Computed values

ordered GaP0.5As0.25Sb0.25 in P2221, tin-for-arsenic substitution (Sn_As), 1 in 4 | DFT-HSE06 (remark: doubtful) | calculated largest eigenvalue gap in the neighborhood of the Fermi level: 0.600 eV | M_tot per cell: 0.000 μB | highest spin moment of any atom: 0.000 μB